Crystal; Case; Method; Remark; 0 K thermochemical limit for the reaction [eV]
the gas-phase dissociative ionization e⁻ + tBu-dad → (CH3)3CNCHCNC(CH3)3⁺ + H + 2 e⁻; parent molecule: 1,4-di-tert-butyl-1,4-diazabutadiene; r²SCAN-D4//ωB97X-D3(BJ); -; 9.53
gas-phase dissociative ionization e⁻ + SeMe(CF3) → Se(CF3)⁺ + CH3 + 2 e⁻; -; B2GP-PLYP-D3(BJ)//ωB97X-D3(BJ); not checked against measurements; 12.67
the gas-phase dissociative ionization e⁻ + ZnMe(OEt) → ZnMe⁺ + OEt + 2 e⁻; -; r²SCAN-D4//ωB97X-D3(BJ); "not checked against measurements; a structure keeps a stray imaginary mode"; 10.97
electron-induced dipolar dissociation of gaseous In(SiH3)3 into In(SiH3)2⁺ and SiH3⁻; -; PBE0-D3(BJ)//ωB97X-D3(BJ); not checked against measurements; 7.27
gas-phase reaction e + ReOBr → ReO + Br⁺ + 2e; -; PBE0-D3(BJ)//ωB97X-D3(BJ); "not checked against measurements; a ground state's spin is unsure; lacks the spin-orbit correction"; 16.00
the gas-phase dissociative ionization e⁻ + AcOMe → CH3OCO⁺ + CH3 + 2 e⁻; parent molecule: methyl acetate; r²SCAN-D4//ωB97X-D3(BJ); -; 11.21
the gas-phase dissociative electron attachment e⁻ + BCl2(O2CH) → BCl(O2CH) + Cl⁻; -; B2GP-PLYP-D3(BJ)//ωB97X-D3(BJ); not checked against measurements; 0.87
GeCl2⁻ formation by electron attachment to gas-phase GeCl3 with loss of a neutral chlorine atom; -; CCSD(T)//ωB97X-D3(BJ); not checked against measurements; 0.45
gas-phase dissociative ionization e⁻ + MeCHO → CH3CO + H⁺ + 2 e⁻; parent molecule: acetaldehyde; r²SCAN-D4//ωB97X-D3(BJ); -; 17.22
gas-phase dissociative ionization e⁻ + CuCp(PF3) → Cu(PF3)⁺ + Cp + 2 e⁻; -; r²SCAN-D4//ωB97X-D3(BJ); not checked against measurements; 10.66
gas-phase dissociative ionization e⁻ + In(tBu)3 → In(tBu)2⁺ + tBu + 2 e⁻; -; B2GP-PLYP-D3(BJ)//ωB97X-D3(BJ); not checked against measurements; 7.52
F-atom loss on electron ionization of gaseous CoF3 (products: CoF2⁺ + F + 2 e⁻); -; ωB97M-V//ωB97X-D3(BJ); not checked against measurements; 14.16